Computed values

Formula, Symmetry, Case, Functional, Remark, Conduction band minimum below the vacuum level [eV], experiment
CaCd2As2, "P-3m1, No. 164", "(11-20) facet, 8.7 Å film", PBEsol, -, 3.82, -
Ta2O5, "Pmmn, No. 59", "(010) facet, 13.1 Å film", PBEsol, -, 4.65, Ta2O5 (phase not stated): electron affinity = 3.2 eV
InAlPSb, "R3m, No. 160", "(11-20) facet, 10.5 Å film", PBEsol, -, 4.44, -
cubic AlN, "F-43m, No. 216", "(110) facet, 9.3 Å film", LDA, -, 3.05, AlN (P63mc): electron affinity = 1.9 eV
CdCl2-type CdBr2, -, "atomically thin sheet, 1 layer", MS2, -, 3.59, -
Zr4S4TeSe3, -, atomically thin sheet, PW91, -, 5.28, -
Si2GeSn, R3m, "(11-20) surface, 6.2 Å film, hydrogen-capped", PBE, -, 3.36, -
In2NP, R3m, "(11-20) surface, 7.6 Å film", PBEsol, -, 4.57, -
MgV2O6, "C2/m, No. 12", "(110) facet, 6.5 Å film", LDA+U, -, 4.86, -
Mg2AsI, R3m, "(11-20) surface, 4.4 Å film", PBE, -, 3.33, -
BiSbTe3, "R3m, No. 160", "atomically thin sheet, 3 layers", r2SCAN+rVV10, doubtful, 4.27, -
Ga2SeS, "P3m1, No. 156", "atomically thin sheet, 1 layer", PBE+D3, doubtful, 4.08, -